Computed values

Q: What does r2SCAN+rVV10 give for the (1 0 0) surface of GeLi$_{2}$Te$_{4}$Zn (space group I$\bar{4}$)?
A: The ionization energy is 5.48 eV.

Q: What does r2SCAN give for the (110) surface of MgGe2O5 (space group Cmcm)?
A: The ionization energy is 7.12 eV.

Q: What does r2SCAN+U+rVV10 give for the (103) surface of CdNi2O4 (space group I41/amd)?
A: The ionization energy is 5.77 eV.

Task: estimate the r2SCAN+rVV10 result for the (0 0 1) surface of AsSSi (space group P$\bar{1}$).
Answer: ionization energy 5.51 eV